DFT results

[DFT-HSE06] near-interface Si dangling bond backed by three C, SiO2 on the polar faces of 4H-SiC, model 3, Si-face (0001) 4H-SiC under study at interface 1 with SiO2, defect depth 0.7 Å in the 4H-SiC (remark: one site in one model; this method failed its lab check): vertical 0-to--1 level measured from the valence band maximum of 4H-SiC = 3.43 eV, relaxation energy after the vertical transition from charge 0 to -1 = 0.60 eV, vertical -1-to-0 level measured from the valence band maximum of 4H-SiC = 2.00 eV, relaxation energy after the vertical transition from charge -1 to 0 = 0.84 eV, mass-weighted structural difference between the equilibrium geometries in charge states 0 and -1 = 1.8 amu^½ Å